Computed values

With CCSD(T)//ωB97X-D3(BJ), we obtain for the gas-phase dissociative ionization e⁻ + Co(allyl)(CO) → Co(allyl) + CO⁺ + 2 e⁻ (remark: not checked against measurements) a thermochemical threshold E$_{th}$(0 K) of 16.01 eV. With optB88-vdW//r²SCAN+rVV10, we obtain for the reaction HBpin → C6H12BO2* + H* (by C-H scission; HBpin = pinacolborane) on clean (111) facet of Cu (0.88 nm² cell) (remark: r2SCAN+rVV10 missed its lab check on barriers) a barrier height measured from the adsorbed state of 1.53 eV and an apparent activation energy relative to the separated reactants of 0.93 eV. Calculations on the clean (110) surface of NiAl with PBEsol on r²SCAN+rVV10 geometries yield a work function φ of 4.81 eV. Calculations on the reaction Si-O + H2O → Si-OH + H-O of one molecule with one Si-O bond in HfSiO$_{4}$ (amorphous) (at one 1.61 Å bond picked as typical, with the attacked Si bonded to 4 O, and the leaving O to 1 Si and 2 Hf at angles of 96° and 159° to the bond) with rev-vdW-DF2 on r²SCAN+rVV10 geometries (remark: the same calculation in r2SCAN+rVV10 missed its lab check on reaction energies; a learned potential made the glass; other bonds change too; the search is unsure in glasses with a metal; the attacked bond doesn't fully break) yield a reaction energy ΔE referenced to the isolated molecule and the bare glass, negative if favorable of 0.12 eV. With r²SCAN, we obtain for Si on Al's site next to interstitial O in alpha-Al2O3 (space group R-3c) (charge +1) (remark: such values missed their lab check) an O 1s XPS binding energy shift from the pristine host (initial-state approximation, one atom 0.8 Å away from the defect center) of 2.04 eV, an O 1s XPS binding energy shift from the pristine host (initial-state approximation, one atom 1.8 Å away from the defect center) of 0.58 eV, an initial-state ΔE$_{B}$(O 1s), defective minus perfect crystal, for a single atom 1.9 Å from the defect centre (lower signed value of 2 site types there) of 0.83 eV, an O 1s BE(defective) − BE(pristine), initial state only, single atom, higher-valued of 2 kinds of site at 1.9 Å from the defect centre of 2.89 eV, an O 1s XPS binding energy shift from the pristine host (initial-state approximation, one atom 2.1 Å away from the defect center) of 0.99 eV and an O 1s XPS binding energy shift from the pristine host (initial-state approximation, one atom 2.2 Å away from the defect center) of 1.13 eV. Calculations on adsorbed RhF on Rh(111) with preadsorbed AlF at 9.9 per nm² (1.01 nm² cell) with rev-vdW-DF2 (remark: the layer rearranges into a higher form than its reference, and a lower one may exist; an adsorbed state may be short-lived) yield a net Bader charge of the adsorbate of -1.71 e, a change in surface work function after adsorption of 0.73 eV and a highest harmonic wavenumber of the adsorbate of 515 cm^-1. Calculations on the reaction MoOCl4 → MoOCl4* (with its Mo=O added across a bond of the surface's Si, which opens) on dehydrated a-SiO$_{2}$ (1.4 free OH nm⁻², strained and exposed Si) (1.45 nm² cell) with optB88-vdW//r²SCAN+rVV10 (remark: r2SCAN+rVV10 missed its lab check on barriers; one patch of a glass that a learned potential made; the slab has a lower form) yield a barrier height measured from the adsorbed state of 0.39 eV and an apparent activation energy relative to the separated reactants of -0.50 eV. With PW6B95-D3(BJ)//ωB97X-D3(BJ), we obtain for the gas-phase insertion AlH(CH3)2 + SiF2 → AlH(SiF2CH3)(CH3) a molar reaction enthalpy Δ$_{r}$H at T = 298 K of -129.9 kJ/mol. Calculations on ZrO$_{2}$ in the monoclinic P21/c phase with cation-site fractions of 6.25% La and 3.12% Ge and a compensating O-site vacancy fraction of 1.56% (stress-free, one quasi-random Zr29La2GeO63 cell) with r²SCAN+rVV10 (remark: not checked against measurements) yield an E − E_Pca2_1 of -13.7 meV per formula unit. With HSE06 (relaxed in HSE06), we obtain for O_i in a-In-Ga-O (In:Ga = 1:2) (at a site where it rests at charge 0 as a peroxide ion, with O bonded to Ga at 1.95 Å, In at 2.20 Å, and O bonded to Ga at 2.02 Å, In at 2.17 Å) (remark: a learned potential made the glass; not checked against measurements, and a related check on crystals missed; the RPA puts such levels lower in energy; one site in one model) a (-2/0) CTL below the CBM of 1.06 eV. With harmonic transition-state theory on optB88-vdW//rev-vdW-DF2, we obtain for the surface dissociation step AlCl$_{2}$* + * → AlCl* + Cl* on Al/Ir-terminated IrAl(110) (remark: the same calculation in rev-vdW-DF2 missed its lab check on barriers) a log10(k$_{f}$/s⁻¹) at 200 °C of 9.2, a log10(k$_{f}$/s⁻¹) at 300 °C of 9.8, a log10(k$_{f}$/s⁻¹) at 400 °C of 10.2 and a log10 of the reverse rate coefficient in s⁻¹ per surface site at 300 °C, for unit coverages of the reacting species of 11.3. With r²SCAN+rVV10, we obtain for a 6-atom Cu cluster on bare Si(100), with buckled dimers (p(2×2)) (lowest form found, unreacted with the surface) (remark: this method missed its lab check; an atom lies within the surface; rests on an intact structure that is metastable against reacting with the surface) a dissociation energy for loss of one atom as an isolated adatom of 0.45 eV. Calculations on Ta on Al's site in YAG (Y3Al5O12) (space group Ia-3d) (on the 16a site with 6 O neighbours at a mean 1.92 Å, in the growth that favours it most, with chemical potentials relative to the elements of 0 eV for Ta and -1.49 eV for Al) with r²SCAN with HSE06 band edges (remark: not checked against measurements) yield a formation energy at the VBM for charge state +2 of -7.42 eV, a formation energy at the VBM for charge state +1 of -2.71 eV, a formation energy at the VBM for charge state 0 of 2.77 eV, a formation energy at the VBM for charge state -1 of 8.52 eV, a formation energy at the VBM for charge state -2 of 15.26 eV and a midgap formation energy of -1.17 eV. Calculations on the initial uptake of tricarbonyl(trimethylenemethane)ruthenium after the inhibitor ethanol (100 Pa; a full layer wherever it stays) on Cu2O(100) with 5.6 bridging OH per nm² (a model of copper's native oxide) versus amorphous SiO2 with 4.1 OH per nm² (precursor at 10 Pa) with transition-state theory on rev-vdW-DF2//r²SCAN+rVV10 (no better than guessing on published processes) (remark: this method missed its lab check on sticking probabilities; first steps on ideal surfaces, not a film's selectivity; one patch of a glass that a learned potential made; the limits are for a further step that takes 1 s or no time; the reference surface relaxed to a lower form; the slab has a lower form; this approach missed its lab check on selectivity; uptake on oxidised Cu may be too low) yield a lower bound on log10 of the oxidized Cu:SiO$_{2}$ uptake-rate ratio at 250 °C of -34.4, a lower bound on log10 of the oxidized Cu:SiO$_{2}$ uptake-rate ratio at 350 °C of -28.7, an upper estimate of the log10 relative uptake rate, surface-oxidized Cu versus SiO$_{2}$, at 250 °C of -32.0 and an upper estimate of the log10 relative uptake rate, surface-oxidized Cu versus SiO$_{2}$, at 350 °C of -24.7. Calculations on polar orthorhombic (Pca21) Hf0.5Zr0.5O2 with Be on 9.38% of the cation sites and compensating vacancies on 4.69% of the O sites (stress-free, one quasi-random Zr15Hf14Be3O61 cell) with DFT-LDA (remark: not checked against measurements) yield an average high-frequency dielectric constant ε$_{∞}$ of 5.08. With transition-state theory on optB88-vdW//r²SCAN+rVV10, we obtain for the reaction Ru(chd)(CO)3 → RuC9H8O3(NH2)* (in which the surface's Si-N bond parts, with what it took from the surface in brackets; Ru(chd)(CO)3 = tricarbonyl(1,3-cyclohexadiene)ruthenium) on a-Si$_{3}$N$_{4}$ surface bearing 4.3 NH$_{2}$ groups and 4.3 NH groups per nm² (1.16 nm² cell, gas at 10 Pa) (remark: r2SCAN+rVV10 missed its lab check on sticking probabilities; its edge-sharing tetrahedra may be unusually reactive; one patch of a glass that a learned potential made; the product can fall back, so it assumes a further step that takes 1 s; the slab has a lower form; with estimated vibrations) a log10 of the net rate per site in s⁻¹ at 150 °C, ignoring competing reactions of -13.2, a log10 of the net rate per site in s⁻¹ at 250 °C, ignoring competing reactions of -11.3, a log10 of the net rate per site in s⁻¹ at 350 °C, ignoring competing reactions of -11.2 and a log10 of the net rate per site in s⁻¹ at 450 °C, ignoring competing reactions of -11.9. Calculations on polar orthorhombic (space group No. 29) Hf$_{0.5}$Zr$_{0.5}$O$_{2}$ with Y on 6.25% of cation sites, compensating V_O on 1.56% and uncompensated V_O on 3.12% of O sites (stress-free, one quasi-random Hf15Zr15Y2O61 cell, single domain, axis 1 the long one and 3 along the polarization as counted from fluorite) with r²SCAN (remark: not checked against measurements) yield a second-order elastic constant C11 of 338 GPa, a second-order elastic constant C22 of 371 GPa, a second-order elastic constant C33 of 362 GPa, a second-order elastic constant C23 of 124 GPa, a second-order elastic constant C13 of 106 GPa and a second-order elastic constant C12 of 136 GPa. Calculations on a C atom (in C2H6NSn; bonded to 3 H and N) of reacted Sn(NMe2)4 (split into C2H6NSn (on Si and Ti), 2 × C2H6N (on Ti) and C2H6N (on Si)) on pristine (001) facet of C54-type TiSi$_{2}$ (coverage 0.64 per nm²) with PBEsol ΔSCF on r²SCAN+rVV10 geometries (remark: its lab check passed, but had no case like this; the thin slab distorts; the surface is metastable, as it has a lower form; other products may be lower; the hole is probably overscreened in this small cell; a charge-transfer final state, so the main line may lie higher) yield a C 1s core-level binding energy relative to E$_{F}$ (calibrated against one experimental peak) of 285.98 eV. Calculations on a layer of atomic O on the Al/Sc-terminated Al3Sc(111) surface (10.3 O atoms/nm²) with RPBE on rescaled rev-vdW-DF2 geometries (remark: the same calculation in rev-vdW-DF2 missed its lab check on pure metals; the layer reconstructs the surface, and other reconstructions may be lower) yield a mean adsorption energy per O atom (O taken from gaseous H2O minus H2, negative if exothermic) of -1.86 eV. Calculations on TiO$_{2}$ in the rutile structure with Ge occupying 6 of the Ti sites in 8 formula units (one quasi-random cell, stress-free, space group Imm2, the ideal rutile cell's axes a ≤ b, single domain at 0 K and fixed strain) with DFT-LDA (remark: the same calculation in r2SCAN+rVV10 missed its lab check; a very soft mode makes the permittivity uncertain along one axis; functionals disagree over twofold along one direction; undoped rutile TiO2 comes out much too soft) yield a ⟨ε$_{s}$⟩ of 54.6, a static dielectric constant along a of 73.0, a total (electronic + ionic) dielectric constant along b of 73.0 and a static dielectric tensor component ε$_{cc}$ of 17.8. Calculations on gaseous GaMe(nPr)⁻ (singlet, anion of: methyl(propyl)gallium) with ωB97X-D3(BJ) yield a zero-point vibrational energy of 3.423 eV. Calculations on the aqueous oxidation of the Ga-P bond of GaCl2(H2O)-PH2 (a cluster model of GaP) by H2O2 (3 further explicit waters, etchant at 1 mol/L, multistep oxidation) with ωB97M-V/SMD//B3LYP-D4 (remark: this method missed its lab check; includes the metal's uptake of water; the metal may hold too few waters) yield an electronic energy of TS4 (Ga–P bond cleavage) relative to the separated reactants of -368.0 kJ/mol and an electronic energy of the product complex relative to the isolated reactants of -400.4 kJ/mol. With r²SCAN+rVV10, we obtain for HCl adsorbed on a free monolayer of WS2 (coverage 0.72 per nm², intact) an energy cost of deforming the surface to its adsorbed geometry of 0.00 eV, a molecular deformation energy on adsorption of 0.00 eV, an interaction energy (E$_{int}$) of the distorted fragments, adsorbate and surface of -0.16 eV, an E$_{ads}$,nl (nonlocal dispersion part of the adsorption energy) of -0.09 eV, a ZPE change on adsorption of 0.02 eV and a highest harmonic vibrational frequency of the adsorbate of 2825 cm^-1. With r²SCAN, we obtain for an O atom (bonded to 2 Ga and 1 Zn; 3.94 Å from the defect) at an O vacancy holding one H (charge +1; as H on metal; the missing O was bonded to 2 In and 1 Ga; nearest metals Ga at 1.8 Å, In at 2.2 Å, In at 3.0 Å, Ga at 3.7 Å and Ga at 3.7 Å) in a-InGaZnO$_{4}$ (remark: such values missed their lab check; a learned potential made the glass) a NQCC C_Q for ¹⁷O of 5.49 MHz and an electric-field-gradient (EFG) asymmetry η of 0.75. Calculations on the reaction 7/3 Al(CH3CH(CH2)CH3)3(g) + 1/3 [CuI]3(g) → CuAl2(s) + 1/3 AlI3(g) + 7 CH3C(CH2)CH3(g) + 7/2 H2(g) with optB88-vdW//rev-vdW-DF2 (remark: this method missed its lab check, putting depositions too far uphill) yield a ΔE$_{el}$ for the reaction of 3.87 eV, a reaction free energy at 200 °C with each gas at 1 bar of -2.80 eV, a reaction free energy at 300 °C with each gas at 1 bar of -3.98 eV and a reaction free energy at 400 °C with each gas at 1 bar of -5.17 eV. With PBEsol + Boltzmann transport with a constant mean free path, we obtain for orthorhombic SrPdIn$_{2}$ (space group #63) (r2SCAN structure, axes a < c < b) (remark: not checked against measurements) a [ρ(B) − ρ(0)]/ρ(0) (orbital, B ⊥ J, mean of three axes, Bλ = 100 T nm) of 2.8 %, a [ρ(B) − ρ(0)]/ρ(0) (orbital, B ⊥ J, mean of three axes, Bλ = 1000 T nm) of 53 %, a longitudinal Lorentz-force magnetoresistance Δρ/ρ$_{0}$ (three-axis mean, B × mean free path = 100 T nm) of 0.94 % and a longitudinal Lorentz-force magnetoresistance Δρ/ρ$_{0}$ (three-axis mean, B × mean free path = 1000 T nm) of 17 %. Calculations on one Li atom on free-standing pristine hexagonal bilayer SiO2 with RPBE on r²SCAN+rVV10 geometries (remark: not checked against measurements) yield an out-of-plane migration barrier through the layer from the landing site of 0.60 eV. Calculations on the surface dissociation step CHOH* + * → HCO* + H* on Al/Rh-terminated RhAl(110) with RPBE//rev-vdW-DF2 (remark: not checked against measurements) yield a reaction energy E$_{rxn}$, non-interacting separate adsorbates of -0.61 eV. With HSE, we obtain for substitutional silicon on the carbon site in the vicinity of the polar-face 4H-SiC/SiO$_{2}$ interface (0.4 Å into the 4H-SiC from interface 2, the C face, (000-1), of 4H-SiC against SiO2, at a site bonded to 4 Si) (remark: one site in one model) a total spin magnetic moment (q = +2) of 0.00 μ_B, a nearest-neighbor distance of the Si atom, to O, charge state +2 of 1.652 angstrom and a Q(Si) from IAO analysis, charge state +2 of 0.86 e. With optB88-vdW//rev-vdW-DF2, we obtain for SiH3F adsorbed on Si-terminated NbSi2(10-12) (remark: the same calculation in rev-vdW-DF2 missed its lab check; some starts fell apart, so it may be short-lived) an adsorption energy E$_{ads}$ (negative = bound) of -0.85 eV and an E$_{form}$ (ref. HF(g), SiH$_{4}$(g), H$_{2}$(g)) of -2.01 eV. With HSE, we obtain for a substitutional Re dopant in diamond-cubic Ge (space group #227) (with the pure elements as reservoirs) (remark: an unsure finite-size correction; a hybrid suits this metal reservoir poorly; not checked against measurements) a midgap formation energy of 2.88 eV, a preferred defect charge q with the electron chemical potential at mid-gap of -1 e, a formation energy at the VBM for charge state 0 of 3.16 eV and a formation energy at the VBM for charge state -1 of 3.26 eV. Calculations on Al-terminated θ-CuAl2(001) under a thin melt-quenched TiN layer (layer of 44 atoms per nm², mean of 2 samples, 144 Å² surface cell) with PBEsol + Boltzmann transport (remark: the same calculation in r2SCAN missed its lab check on pure metals; a learned potential made the layer; so thin a layer can crystallize, which makes the result depend on the cell) yield a drift-momentum loss fraction 1 − p on electron scattering (specular = 0) of 0.661 and a (ρ$_{film}$ − ρ$_{0}$)·t/2 for a thick film with two identical surfaces of 12.56 μΩ cm nm.